Simulation summary

At the r²SCAN level, Y₄AsP₂S (P2/m) shows a per-atom electron population of the occupied Y(4d) states of 2.0, a per-atom electron population of the occupied As(4s) states of 1.5, an occupied As 4s band center relative to the Fermi level of -11.11 eV, a per-atom electron population of the occupied As(4p) states of 4.0, an occupied As 4p band center relative to the Fermi level of -2.94 eV and a per-atom electron population of the occupied P(3p) states of 4.0.